Simulation summary

With PET-OMAD-S (machine-learned potential), we obtain for a neutral Nb-on-Al antisite defect (NbAl) in NbRu2Al (#225) (32-atom cell, from the pure elements) a defect formation energy of 1.77 eV. Calculations on As substituting for P in zinc-blende GaP (F-43m) (1 in 16) with PBE+D3(BJ) (remark: doubtful: it includes the strain energy of another functional's geometry) yield a substitution energy of 0.20 eV. Calculations on Zn2Al3 (#71) with PET-MAD-S 1.6 (machine-learned potential) yield a lowest optical phonon at the zone centre (negative if imaginary) of 62.73 cm⁻¹. With PBE, we obtain for Zn2STe(11-20) surface (#160) (6.1 Å film) an electron affinity of 3.63 eV. With MACE-MPA-0 (machine-learned potential), we obtain for the (10-10) surface of ThRh2 (P63/mmc) (4.0 Å film) a surface energy of 1.41 J/m2. With r2SCAN, we obtain for the (010) surface of MgZnO2 (C2/m) (4.5 Å film) a mean distance to the nearest neighbour of 2.028 Å, a distance between the film's outermost nuclei of 2.929 Å and a shortest distance between two atoms of 1.981 Å. With AM05, we obtain for ZrTiGe2Si2 (#22) (remark: doubtful: it includes the strain energy of another functional's geometry) an energy of mixing from TiGeSi and ZrGeSi in the F222 structure of 28.53 meV/atom. With PBEsol, we obtain for a neutral vacant Ga site (VGa) (site 2 of 2) in Ga3AlN2As2 (#35) (32-atom cell) (remark: doubtful) a density of states within about 0.4 eV of the Fermi level of 0.186 states/eV per atom.